Q: What does PBEsol on HSE06 geometries give for bromine incorporated on the oxygen sublattice in monoclinic Ga₂O₃ (charge +2, spin 1/2, on the O site with 3 Ga at a mean 1.91 Å, about C1 symmetry, nucleus: Ga with 5 O at 1.90 to 2.07 Å and 1 Br at 2.49 Å, 3.83 Å from the atom with the most spin) (remark: this charge is never the stable one; the isotropic part lacks core polarization)?
A: The isotropic hyperfine parameter a(⁶⁹Ga) is -8.04 MHz and the b(⁶⁹Ga) (axial hf term, A∥ = a + 2b) is 0.24 MHz.

Task: estimate the PBEsol on HSE06 geometries result for Fe on Ga's site next to Li on Ga's site in wurtzite GaN (space group P63mc) (charge -1, spin 3, about Cs symmetry, nucleus: Ga with 4 N at 1.93 to 1.95 Å, 3.19 Å from the atom with the most spin, mean of 2 alike) (remark: a state with opposed spins is lower; not HSE06's ground state; not a gapped ground state in this method; the isotropic part lacks core polarization).
Answer: isotropic hyperfine parameter a(⁶⁹Ga) -3.54 MHz and b(⁶⁹Ga) (axial hf term, A∥ = a + 2b) 0.72 MHz